First-principles data

NTi, neutral interstitial N (N(i)), 32-atom simulation cell / DFT-LDA / N(E) within ~0.4 eV of E_F: 0.390 states/eV per atom
CGe2Si8Sn (space group #5) / DFT-LDA / N(E) within ~0.4 eV of E_F: 0.100 states/eV per atom / SnGeSi4–GeCSi4 mixing energy (C2221 endmembers as reference): 88.03 meV atom⁻¹
CoNi3Si8 (space group #47), As-for-Si substitution (As(Si)) (next to 2 Co, 2 Ni and 6 Si), 6.25% As substitution / BLYP / N(E) within ~0.4 eV of E_F: 0.230 states/eV per atom
HfN2Ti (space group #123), C-for-N substitution (C(N)) (next to 4 Hf and 2 Ti), substitution level 1/16 / DFT (PBE) / N(E) within ~0.4 eV of E_F: 0.405 states/eV per atom
CaCu5-type Cu5Y, neutral Y vacancy (V(Y)), 36-atom simulation cell / r2SCAN meta-GGA / N(E) within ~0.4 eV of E_F: 0.460 states/eV per atom
TiP-type AsZr (space group #194), Sn-for-As substitution (Sn(As)) (site 2 of 2), substitution level 1/16 / DFT (PBE) / N(E) within ~0.4 eV of E_F: 0.371 states/eV per atom
MgTiCu2 (space group P4/mmm) / PW91 / N(E) within ~0.4 eV of E_F: 0.691 states/eV per atom / near-E_F spin polarization: 12.99 % / largest on-site spin moment: 0.383 μB
Ge3Si2C3 (space group P3m1) / DFT (PBE) / N(E) within ~0.4 eV of E_F: 0.190 states/eV per atom
rock-salt SSc, Br-for-S substitution (Br(S)), substitution level 1/16 / DFT (PBEsol) / N(E) within ~0.4 eV of E_F: 0.527 states/eV per atom
CN4Ti5 (space group #12), neutral Ti vacancy (V(Ti)) (next to 6 N), 30-atom simulation cell / rev-vdW-DF2 / N(E) within ~0.4 eV of E_F: 0.305 states/eV per atom
Heusler AlRu2Ti, Zn-for-Al substitution (Zn(Al)), substitution level 1/8 / r2SCAN meta-GGA (remark: doubtful) / N(E) within ~0.4 eV of E_F: 0.746 states/eV per atom
MoSi4W (space group #67), neutral interstitial N atom (N(i)), 36-atom simulation cell / DFT (PBEsol) / N(E) within ~0.4 eV of E_F: 0.154 states/eV per atom
Ge2SiSn (space group #115) / rev-vdW-DF2 / N(E) within ~0.4 eV of E_F: 0.064 states/eV per atom / SiGe–SnGe mixing energy (F-43m endmembers as reference): 45.56 meV atom⁻¹
HfTi2N3 (space group I4/mmm), Zr substituting for Ti, 10% Zr / DFT (PBEsol) / N(E) within ~0.4 eV of E_F: 0.370 states/eV per atom
WP (space group P-6m2), S substituting for P, 1 in 18 / r2SCAN meta-GGA / N(E) within ~0.4 eV of E_F: 0.337 states/eV per atom
Pd (space group Fm-3m), neutral Pd vacancy, 27-atom cell / AM05 (remark: doubtful: the average over energy may be far from the value at the Fermi level itself, and can even change the other way) / N(E) within ~0.4 eV of E_F: 1.572 states/eV per atom
PdPt3Si4 (space group #6) / DFT (PBE) / N(E) within ~0.4 eV of E_F: 0.257 states/eV per atom
GeSn3 (space group #115) / DFT (PBE) / N(E) within ~0.4 eV of E_F: 0.119 states/eV per atom / mixing energy relative to Ge and Sn in the Fd-3m structure: 34.87 meV atom⁻¹
C3NNb4 (space group #187), W-for-Nb substitution (W(Nb)) (next to 6 C), 25% W substitution / LDA (VWN) / N(E) within ~0.4 eV of E_F: 0.528 states/eV per atom
Ga6NbV (space group #12), neutral Ga vacancy (Vac(Ga)) (next to 8 Ga, 3 Nb and 1 V), 24-atom simulation cell / DFT (PBE) / N(E) within ~0.4 eV of E_F: 0.396 states/eV per atom
Co2FeO4 (space group #74) / DFT (PBEsol) / N(E) within ~0.4 eV of E_F: 0.687 states/eV per atom / near-E_F spin polarization: -82.99 % / largest on-site spin moment: 2.132 μB
Cu3Zn (space group P-6m2) / TPSS / N(E) within ~0.4 eV of E_F: 0.290 states/eV per atom
GeSe2 (space group #205) / DFT-LDA / N(E) within ~0.4 eV of E_F: 0.227 states/eV per atom
BiPd (space group #194), Sb-for-Bi substitution (Sb(Bi)), 25% Sb substitution / DFT (PBEsol) / N(E) within ~0.4 eV of E_F: 0.481 states/eV per atom
NaO4Pd3 (space group #223) / r2SCAN meta-GGA / N(E) within ~0.4 eV of E_F: 0.389 states/eV per atom
C49 HfSi2 (space group #63), neutral interstitial H atom (H(i)), 30-atom simulation cell / DFT (PBE) / N(E) within ~0.4 eV of E_F: 0.272 states/eV per atom
Co4HfSi4Zr (space group #65) / LAK / N(E) within ~0.4 eV of E_F: 0.423 states/eV per atom
Ga13Ge2 (space group #166) / DFT (PBEsol) (remark: doubtful) / N(E) within ~0.4 eV of E_F: 0.254 states/eV per atom
LaNiSi (space group #109), neutral antisite Si on the Ni sublattice (Si(Ni)), 30-atom simulation cell / r2SCAN meta-GGA / N(E) within ~0.4 eV of E_F: 0.705 states/eV per atom
Si2CGe (space group P3m1) / DFT-LDA / N(E) within ~0.4 eV of E_F: 0.153 states/eV per atom
Na2Al2SiGe (space group P4mm) / BLYP / N(E) within ~0.4 eV of E_F: 0.139 states/eV per atom
α-SnO (space group P4/nmm), In substituting for Sn, 25% In / r2SCAN+D3(BJ) / N(E) within ~0.4 eV of E_F: 0.153 states/eV per atom